Calculated properties

1. amorphous mixed oxide of indium, gallium and zinc in the atomic proportions 2:1:2, O atom (of a hydroxyl; neighbours Ga at 1.98 Å (which has 4 O), In at 2.24 Å (5 O), In at 2.31 Å (6 O); H at 1.031 Å; 1.03 Å from the defect) at interstitial H (charge +1; as a hydroxyl; nearest metals In at 2.6 Å, In at 2.7 Å, Ga at 2.7 Å, In at 2.8 Å and In at 3.0 Å), convolved with a 1 eV broadening function, energies calibrated on the observed peak of ZnO: r²SCAN with half a core hole (remark: such values missed their lab check; a learned potential made the glass) oxygen K-edge XAS onset (0.25 Mb cross-section threshold) 532.83 eV, O K-edge XAS intensity-weighted average energy (IWAE, 528–548 eV) 540.44 eV, X-ray absorption peak energy Ep (O K edge, 1st of 4 peaks) 534.5 eV, energy of the 2nd of 4 maxima in the oxygen K-edge X-ray absorption spectrum 537.9 eV, E_peak (O K-edge absorption, peak 3 of 4) 540.8 eV, location of the 4th of 4 maxima in the O K-edge absorption cross-section 542.8 eV
2. step H2O* → OH* + H* on DMPD-precovered Ru(10-15) (1.2 DMPD/nm²), 1.69 nm² cell, dmpd: 2,4-dimethylpentadienyl: rev-vdW-DF2 (remark: this method missed its lab check on clean surfaces' barriers; any barrier to entering the layer is left out) energy of the activated complex relative to the reactant in the gas phase -0.23 eV
3. the reactant complex of the gas-phase abstraction Ru(acac)3 + CH3 → Ru(CH3C(O)CHC(CH2)O)(acac)2 + CH4, triplet; acac: acetylacetonate: ωB97M-V//ωB97X-D3(BJ) (remark: not checked against measurements) enthalpy at 298 K with respect to the infinitely separated reactants -8.9 kJ mol⁻¹
4. Rh(100) + 27.9 F/nm² (adsorbed on the bare surface), removal of one surface atom as Rh(g), cell area 1.15 nm²: rev-vdW-DF2//r²SCAN+rVV10 (remark: not checked against measurements; a rebuilt layer, which a real surface needn't reach; an upper bound; its electronic state is in doubt; r2SCAN+rVV10's magnetism here may be an artefact) E_rem, lowest value among the sites found, any ligands sourced from the surface 5.93 eV
5. prereaction complex for the ligand exchange ScH2Cl(g) + BH3(g) → ScH3(g) + BH2Cl(g), singlet state: PW6B95-D3(BJ)//ωB97X-D3(BJ) (remark: not checked against measurements) enthalpy at 298 K with respect to the infinitely separated reactants -257.0 kJ mol⁻¹
6. a-InGaO (In:Ga = 1:1), O atom (neighbours In at 2.02 Å (which has 5 O), In at 2.08 Å (6 O), In at 2.09 Å (5 O)), pristine, quenched model 6, 1 eV broadening, energies calibrated against the measured ZnO peak: r²SCAN with half a core hole (remark: such values missed their lab check; a learned potential made the glass) oxygen K-edge XAS onset (0.25 Mb cross-section threshold) 531.44 eV, O K-edge XAS intensity-weighted average energy (IWAE, 528–548 eV) 538.43 eV, X-ray absorption peak energy Ep (O K edge, 1st of 2 peaks) 533.5 eV, energy of the 2nd of 2 maxima in the oxygen K-edge X-ray absorption spectrum 537.8 eV
7. m-HfO2(-111) fluorinated to 18.3 F per nm², ligand transfer F* + Htfac → tfac* + HF (tfac = trifluoroacetylacetonate), which hands tfac to a top Hf atom (originally bonded to 5 F and 3 O), cell area 1.31 nm²: transition-state theory on r²SCAN+rVV10 (remark: this method missed its lab check on barriers; the barrier may be largely the molecule's release from another site; the starting site has a lower form; the surface is metastable, as it has a lower form) log10 of the reaction rate per free site (s⁻¹) from the gas at 1 Torr and 150 °C -7.2, log10 of the reaction rate per free site (s⁻¹) from the gas at 1 Torr and 250 °C -5.9, log10 of the reaction rate per free site (s⁻¹) from the gas at 1 Torr and 350 °C -5.0, log10 of the surface reaction rate constant in s⁻¹ at 150 °C, from the adsorbed state -6.2, log10 of the surface reaction rate constant in s⁻¹ at 250 °C, from the adsorbed state -2.6, log10 of the surface reaction rate constant in s⁻¹ at 350 °C, from the adsorbed state -0.1
8. a-GaZnO (Ga:Zn = 1:2), Zn atom (bonded to 4 O; 3.44 Å from the defect) at interstitial H (charge -1; as a hydroxyl; nearest metals Ga at 2.3 Å, Zn at 2.4 Å, Ga at 2.6 Å, Ga at 2.7 Å and Zn at 2.8 Å): LAK on r²SCAN geometries (remark: such values missed their lab check; a learned potential made the glass; it may ionize in a larger cell; metals trap two of the electrons, and in HSE06 such forms are almost never as stable as charge +1) QCC C_Q for Zn-67 18.3 MHz
9. dissociation of adsorbed Si2H6 into adsorbed SiH3SiH2 and adsorbed H on Ni-terminated δ-Ni2Si(100), axes ordered b < a < c, at a CH2CHCH2 precoverage of 2.9 nm⁻², A = 1.05 nm²: harmonic transition-state theory on optB88-vdW//rev-vdW-DF2 (remark: the same calculation in rev-vdW-DF2 missed its lab check on clean surfaces' barriers; the layer rearranges into a higher form than its reference, and a lower one may exist) log10 of the reactive uptake coefficient at 300 °C, excluding site blocking by the layer 0.0
10. ligand-exchange pathway from TaH3F2 + SiH4 to TaH4F + SiH3F in the gas phase: CCSD(T)//ωB97X-D3(BJ) (remark: not checked against measurements) molar reaction enthalpy ΔrH at T = 298 K 111.2 kJ mol⁻¹
11. molecular O2 at an interstitial site in a-In-Ga-O (In:Ga atomic ratio 3:1), at a site beside a void where it rests at charge 0 as a triplet O2 molecule, O–In bonds of 2.36 Å and 2.50 Å, Fermi level at the conduction band minimum, against O2 gas: DD-PBE0 (remark: a learned potential made the glass; not checked against measurements, and a related check on crystals missed; without dispersion; one site in one model; includes a lasting rearrangement of the glass) E_f (q = -1) 0.00 eV, E_f (q = -2) -0.60 eV
12. α-quartz silicon(IV) oxide, complex formed by zirconium replacing silicon and an oxygen self-interstitial, +1 charge state, S = 1/2, symmetry close to C1: DD-PBE0 on HSE06 geometries combined contribution of all oxygen atoms to the net spin magnetisation 1.00 electrons, combined contribution of all silicon atoms to the net spin magnetisation 0.00 electrons, combined contribution of all zirconium atoms to the net spin magnetisation -0.01 electrons